First-principles data

Crystal; Symmetry; Theory; Result
In₂Sb₂SeSTe₄; P2/m; r2SCAN+D3(BJ); mean distance between the indium site and the 6 closest atoms 2.923 angstrom
TiSnS₂Te₂; C2; PBEsol+DMFT; calculated bandgap 1.05 eV